With MACE-MPA-0 (machine-learned potential), we obtain for TiSnO2S2 (space group Cmmm, no. 65) a compression modulus of 84 GPa.